Computed values

Compound & Symmetry & Theory & Bulk modulus [GPa] \\
\hline
Rb2ICl & Amm2 & PET-OMAD-S (machine-learned potential) & 12 \\
AlAsGa3PSb2 & Pm, monoclinic & PBEsol & 63 \\